DFT results

Compound, Case, Functional, Remark, Initial-state O 1s core-level binding energy shift relative to the O average in the defect-free film [eV], Initial-state O 1s core-level shift (CLS) from the same atom's binding energy in the pristine structure [eV]
amorphous In-Ga oxide (In:Ga = 1:1), "O atom (bonded to 1 In and 2 Ga; 2.88 Å from the defect) at an O vacancy holding two H (charge +2; as one H on metal and a hydroxyl; the missing O was bonded to 2 In and 1 Ga; nearest metals Ga at 1.8 Å, In at 2.3 Å, In at 2.9 Å, In at 3.7 Å and Ga at 3.7 Å)", r2SCAN, "not checked against measurements; a learned potential made the glass; without the cell's charged background, about 0.2 eV higher per unit of positive charge; with the core hole its sign may differ", 0.55, 0.11